Simulation summary

| compound | space group | case | method | mean electron effective mass [m_e] |
|---|---|---|---|---|
| BaPbW2O8 | I-4 | - | DFT (PBEsol) | 1.14 |
| BeZnS2 | P3m1 | - | DFT (PBEsol) | 0.46 |
| ordered Sc0.5Al0.5N | P4/mmm | -1.5% uniaxial strain along [110], other dimensions held | DFT (PBEsol) | 0.19 |
| magnesium oxide | Fm-3m | - | GLLB-SC | 0.41 |